Calculated properties

| Formula | Space group | Functional | Result |
|---|---|---|---|
| SbAsO3 | P21/c | DFT-PBE | density 3.89 g cm⁻³; E_coh per atom 4.23 eV/atom |
| Y8Fe2As9 | C2/m | DFT-PBE | net magnetization 0.00 μ_B/atom |
| schafarzikite-type CoAs2O4 | - | r2SCAN+U | largest altermagnetic band splitting 0.21 eV; average AM spin splitting 0.028 eV; energy of the lowest non-altermagnetic order relative to the lowest altermagnetic order 2.6 meV per magnetic atom |
| Ba2CoSbO6 | C2/m | DFT-r2SCAN | V/N 13.8 Å³ per atom |